| crystal | space group | case | method | work function φ [eV] |
|---|---|---|---|---|
| K2PdHg2 | Cmce | (111) surface | r2SCAN+rVV10 | 2.29 |